PBEsol on r2SCAN+rVV10 geometries gives an unsupported 5-cation-layer ZrO<sub>2</sub> (100) slab cleaved from the centrosymmetric orthorhombic Pbcn phase (orientation given in the axes of a 5.0 × 5.6 × 5.2 Å cell, both faces clean) (remark: not checked against measurements; the Pbcn crystal isn't quite a minimum; it may have no barrier to the lower form; only metastable) a surface energy (mean of both faces) of 1.80 J/m², an energy relative to the bulk monoclinic (P21/c) phase of 813.0 meV per cation and a magnitude of the difference between its faces' vacuum levels of 0.00 eV.

r2SCAN+rVV10 gives a free-standing (110) film of 6 cation layers cut from tetragonal (P42/nmc) Hf0.5Zr0.5O2 (indexed on a 3.6 × 3.6 × 5.2 Å cell, Hf and Zr in alternate planes, 1×2 cell, bare, held to its symmetry) (remark: not checked against measurements; keeps its phase only while its symmetry is held) a surface energy (mean of both faces) of 2.11 J/m², an energy relative to the bulk monoclinic (P21/c) phase of 669.3 meV per cation, an energy above the lowest structure found for this film of 141 meV per cation and a magnitude of the difference between its faces' vacuum levels of 0.00 eV.

r2SCAN on r2SCAN+rVV10 geometries predicts that a free-standing (100) film of 6 cation layers cut from rutile (P42/mnm) TiO2 (2×2 cell, with 3 × (O replaced by NH) on each face per 54 Å² cell) (remark: not checked against measurements) has a surface energy (mean of both faces, relative to the crystal and free NH3 and H2O at 0 K) of 1.91 J/m² and an energy change from the bare film (per O replaced by NH, taking up NH3 and giving off H2O, negative if favorable) of 1.117 eV.

rev-vdW-DF2 predicts that the (201) surface of HfSi (Pnma) (outer planes as cut: Hf/HfSi/Si/Si at depths of 0.0/0.6/1.2/1.5 Å, axes: 6.9 × 3.8 × 5.2 Å) (remark: not checked against measurements) has a surface energy of 2.52 J/m².

LDA on r2SCAN+rVV10 geometries predicts that a freestanding HfO<sub>2</sub> membrane with (-111) faces and 5 cation layers, derived from the monoclinic P21/c polymorph (relaxed in-plane lattice parameters, as-cut surface areas, clean surfaces) (remark: not checked against measurements) has a surface energy (mean of both faces) of 1.32 J/m², an energy relative to the bulk monoclinic (P21/c) phase of 357.9 meV per cation and a magnitude of the difference between its faces' vacuum levels of 0.00 eV.

r2SCAN+rVV10 gives a free-standing β-Ga<sub>2</sub>O<sub>3</sub> (010) slab (C2/m phase) with 10 cation layers (orientation given in the axes of a 12.2 × 3.0 × 5.8 Å cell, both faces clean) (remark: not checked against measurements) a surface energy (mean of both faces) of 1.78 J/m², an energy relative to the bulk β (C2/m) phase of 384.2 meV per cation and a magnitude of the difference between its faces' vacuum levels of 0.00 eV.

RPBE//rev-vdW-DF2 gives the (211) surface of VAl3 (I4/mmm) (outer planes as cut: Al/Al/V/Al at depths of 0.0/0.4/0.8/1.2 Å, axes: 3.8 × 3.8 × 8.3 Å) (remark: not checked against measurements) a surface energy (at mid-range chemical potentials) of 1.90 J/m².

RPBE//rev-vdW-DF2 predicts that the (100) surface of Ni2Si (Pnma) (outer planes as cut: Si/Si/Ni/Ni at depths of 0.0/0.4/0.6/1.2 Å, axes: 5.0 × 3.7 × 7.0 Å) (remark: not checked against measurements) has a surface energy (at mid-range chemical potentials) of 1.85 J/m².

one-shot HSE06 on r2SCAN+rVV10 orbitals and geometries gives a free-standing (100) film of 4 cation layers cut from θ (C2/m) Al2O3 (indexed on a 11.8 × 2.9 × 5.6 Å cell, bare) (remark: not checked against measurements) a surface energy (mean of both faces) of 0.67 J/m², an energy relative to the bulk α (corundum, R-3c) phase of 216.1 meV per cation and an energy of the crystal that it was cut from relative to the bulk α (corundum, R-3c) phase of 45.1 meV per cation.

r2SCAN on r2SCAN+rVV10 geometries predicts that a substrate-free film of 10 cation layers cut parallel to (11-20) from a wurtzite-type GaN crystal (P63mc) (29 Å² surface cell, 1 HCl added to each of the top and bottom faces) (remark: not checked against measurements) has a surface energy (mean of both faces, relative to the crystal and free HCl at 0 K) of 0.49 J/m², an energy relative to the bulk wurtzite (P63mc) phase and free HCl at 0 K of 86.8 meV per cation and an energy change from the bare film (per HCl taken up, negative if favorable) of -2.639 eV.

r2SCAN+rVV10//rev-vdW-DF2 gives Rh<sub>2</sub>Si(111) (Pnma) (outer planes as cut: Rh/Rh/Si/Si at depths of 0.0/0.2/0.3/0.5 Å, axes: 5.5 × 3.9 × 7.4 Å) (remark: not checked against measurements) a surface energy (at mid-range chemical potentials) of 2.78 J/m².

PBEsol on r2SCAN+rVV10 geometries predicts that a substrate-free film of 10 cation layers cut parallel to (11-20) from a wurtzite-type ZnO crystal (P63mc) (+2% in-plane biaxial strain, unpassivated) (remark: not checked against measurements) has a surface energy (mean of both faces, relative to the equally strained crystal) of 0.97 J/m², an energy relative to the bulk wurtzite (P63mc) phase without strain of 193.2 meV per cation, an energy of the equally strained crystal that it was cut from relative to the bulk wurtzite (P63mc) phase without strain of 9.2 meV per cation and a magnitude of the difference between its faces' vacuum levels of 0.01 eV.